Calculated properties

compound, space group, case, theory, remark, γ_surf [J m-2]
Rb2AgRhCl6, "P-3m1, #164", "(11-20) facet, 10.4 Å slab", HISS, doubtful: it includes the strain energy of another functional's geometry, 0.15
Ag3Cu, "P-6m2, #187", "(11-20) facet, 8.4 Å slab", HSE06, doubtful: it includes the strain energy of another functional's geometry, 0.92
KAuBr3, "C2/m, #12", "(100) facet, 10.8 Å slab", HSE06, doubtful: it includes the strain energy of another functional's geometry, 0.11
ScAgSe2, "P-3m1, #164", "(10-10) facet, 10.0 Å slab", r2SCAN, -, 0.59
MgRh2, P63/mmc, "(10-10) surface, 8.8 Å film", rev-vdW-DF2, doubtful: it includes the strain energy of another functional's geometry, 1.78
HfZr2N, "Cmc21, #36", "(100) facet, 8.0 Å slab", vdW-DF3-opt1, doubtful: it includes the strain energy of another functional's geometry, 2.28
PbSn5Te6, C2/m, "(010) surface, 20.1 Å film", LDA, doubtful: it includes the strain energy of another functional's geometry, 0.45
Tl2MnSnTe4, I-42m, "(100) surface, 8.4 Å film", MACE-MPA-0 (machine-learned potential), not the ground state, 0.09